First-principles data

| crystal | space group | case | method | remark | energy of substitution [eV] |
|---|---|---|---|---|---|
| La₃ScO₆ | #36 | substitutional hydrogen on the oxygen site (H_O) (site 1 of 4), 1 in every 24 substituted | MACE-MPA-0 (machine-learned potential) | - | 4.9 |
| LaY₂In₉ | #123 | substitutional zirconium on the yttrium site (Zr_Y), 1 in every 4 substituted | PET-OMat-S (machine-learned potential) | - | 0.8 |
| Ta2NbSi2 | P4/mbm | Sc substituting for Nb, 1 in 6 | GGA-PBEsol | - | -0.3 |
| BaSnZnSb2 | Cc | Se substituting for Sb (8-fold site), 1 in 12 | r2SCAN meta-GGA | - | -0.6 |
| Mg₆IrBi₂ | #157 | substitutional manganese on the iridium site (Mn_Ir), 1 in every 6 substituted | r2SCAN meta-GGA | - | 1.8 |
| thortveitite (Sc₂Si₂O₇) | #12 | substitutional indium on the silicon site (In_Si), 1 in every 8 substituted | HSE06 hybrid DFT | doubtful: it includes the strain energy of another functional's geometry | 8.0 |
| NaBiHf₂O₆ | #12 | substitutional vanadium on the hafnium site, 1 in every 6 substituted | GGA-PBEsol | - | 2.5 |
| CdHg3Te4 | P-4m2 | Zn substituting for Hg (site 2 of 2), 1 in 12 | r2SCAN+SOC | doubtful: it includes the strain energy of another functional's geometry | -0.6 |
| CdSnPSb | #1 | substitutional lead on the tin site (Pb_Sn), 1 in every 10 substituted | DFT-LDA | - | 0.4 |
| TaNb₂VN₄ | #187 | substitutional chromium on the vanadium site (Cr_V), 1 in every 4 substituted | r2SCAN meta-GGA | - | 2.0 |
| Sr₂Zn₂As₃ | #12 | substitutional gallium on the zinc site (Ga_Zn) (site 1 of 2), 1 in every 12 substituted | HSE06 hybrid DFT | - | 0.8 |
| MoIrCo₃Ni₃ | #115 | substitutional aluminum on the nickel site (Al_Ni) (next to 4 Co, 4 Ir and 4 Ni), 1 in every 12 substituted | GGA-PBEsol | - | -1.3 |